We ran rev-vdW-DF2 on PtMoSnSe6 (Cm) (remark: doubtful: the cell and its end members may not have kept one structure) and found that its energy of mixing from Sn2PtSe6 and Mo2PtSe6 in the C2/m structure is 109.5 meV/atom.